DFT results

At the r²SCAN level, HoCuZn2O4 [P-3m1] (remark: 4f moments left out) shows a net magnetic moment of 0.00 μB per atom.
According to r2SCAN+rVV10, NaTi3VO3 [R3m, No. 160] has a net magnetic moment of 0.00 μB per atom.